Computed values

formula	functional	result
In substituting for Ge in the amorphous Ti0.50(Si,Ge)0.50 contact film on Si0.5Ge0.5 (site 17 with 5 Ti, 1 Ge and 3 Si neighbors, wide sample 3)	r2SCAN (VASP, unrelaxed)	E_seg relative to the bulk 0.243 eV; shift in the Schottky barrier for electrons -0.0032 eV
substitutional Se on Ge site 5 (3 Ti, 1 Ge and 1 Si neighbors) in plane 1 of the amorphous Ti0.50(Si,Ge)0.50/Si0.5Ge0.5 contact (wide sample 3)	r2SCAN (VASP, unrelaxed)	E_seg relative to the bulk -2.88 eV; shift in the Schottky barrier for electrons -0.0751 eV
substitutional S on Si site 11 (4 Ti and 4 Si neighbors) in the film of the amorphous Ti0.50Si0.50/Si contact (sample 11)	PET-MAD (a learned potential, unrelaxed)	E_seg relative to the bulk -0.509 eV
sulfur dopant replacing germanium at site 5 of atomic plane 4 (coordinated by 1 Ge and 3 Si) at the interface between Si0.5Ge0.5 and amorphous Ti0.50(Si,Ge)0.50, wide sample 3	r2SCAN (our DFT code, unrelaxed)	E_seg relative to the bulk -0.882 eV; shift in the Schottky barrier for electrons -0.460 eV
In_Si at the a-Ti0.50Si0.50/Si contact (sample 4, plane 2, site 4, neighbours: 1 Ti, 4 Si)	r2SCAN (VASP, relaxed, spin orbit: False)	E_seg relative to the bulk -1.04 eV; shift in the Schottky barrier for electrons 0.205 eV; dopant-induced volume change ΔV 4.51 Å³
Ga substituting for Si in atomic plane 4 of the interface between amorphous Ti0.50(Si,Ge)0.50 and Si0.5Ge0.5 (site 1, coordinated by 1 Ge and 3 Si, sample 4)	r2SCAN (VASP, relaxed)	E_seg relative to the bulk -0.342 eV; shift in the Schottky barrier for electrons 0.517 eV; dopant-induced volume change ΔV 0.0889 Å³
Sb substituting for Si in atomic plane 3 of the interface between amorphous Ti0.33(Si,Ge)0.67 and Si0.5Ge0.5 (site 2, coordinated by 1 Ge and 3 Si, sample 4)	HSE06 with spin–orbit coupling	E_seg relative to the bulk -0.54 eV; shift in the Schottky barrier for electrons -0.459 eV
substitutional P on Si site 16, coordinated by 3 Ti, 1 Ge and 4 Si, in the amorphous layer at the Ti0.50(Si,Ge)0.50/Si0.5Ge0.5 interface (wide sample 10)	PET-MAD (a learned potential, unrelaxed)	E_seg relative to the bulk -0.446 eV
sample 3 of the contact of amorphous Ti0.50Si0.50 on silicon with Si replaced by B at plane 5, site 1 (4 Si neighbours)	r2SCAN (VASP, relaxed)	E_seg relative to the bulk -0.697 eV; shift in the Schottky barrier for electrons 0.937 eV; dopant-induced volume change ΔV -11.2 Å³
Se_Si at the a-Ti0.50Si0.50/Si contact (sample 13, plane 1, site 2, neighbours: 2 Ti, 3 Si)	HSE06 with spin–orbit coupling	E_seg relative to the bulk -1.52 eV; shift in the Schottky barrier for electrons -0.171 eV